Calculations on a neutral Mg monovacancy (site 2 of 2) in monoclinic Mg₃Hf₂TiN₆ [C2/m] (36-atom cell, from the pure elements) with MACE-MPA-0+D3(BJ) (machine-learned potential) yield an E_f of 5.02 eV.

With r²SCAN, we obtain for a neutral O monovacancy (7-fold site) in triclinic Cs₄FeO₃ [P1̄] (32-atom cell) (remark: doubtful: the moment doesn't fit the electron count, so bands are partly filled on this k-mesh) a net μ_spin per cell of 14.17 Bohr magnetons and a maximum local spin moment of 3.256 Bohr magnetons.

Calculations on Ge substituting for As (site 4 of 7) in trigonal In₆Al₂As₇Sb [P3m1] (14.3% Ge) with GGA-PBEsol (remark: doubtful) yield a net μ_spin per cell of 0.108 Bohr magnetons and a maximum local spin moment of 0.031 Bohr magnetons.

With r²SCAN, we obtain for a neutral In-on-Ag antisite (10-fold site) in Ag12In6Sn [R-3] (38-atom cell) an electronic density of states near the Fermi level (within about 0.4 eV) of 0.277 states/eV per atom.

With GGA-PBEsol, we obtain for Pd3Au3InSb [Pm] a polycrystalline longitudinal sound velocity of 3.659 km s⁻¹, a shear sound speed (polycrystalline) of 1.364 km s⁻¹ and a Debye temperature ΘD from the average sound velocity of 179.3 K.

Calculations on a neutral Cl monovacancy in tetragonal Ag₂ZnCl₄ [I4̄] (35-atom cell, from the pure elements) with HSE (remark: doubtful: it includes the strain energy of another functional's geometry) yield an E_f of 3.07 eV.

Calculations on a (0 1 0)-oriented surface of monoclinic potassium fluorozirconate [C2/c] (11.4 Å film) with HISS (remark: doubtful: it includes the strain energy of another functional's geometry) yield a specific surface energy of 0.30 J m-2.

Calculations on monoclinic Li₃LaAg₂Au₂ [C2/m] with PET-MAD-S 1.6 (machine-learned potential) yield an alloy formation enthalpy from the R3̄m parent compounds Li₃LaAg₄ and Li₃LaAu₄ of -43.47 meV atom⁻¹.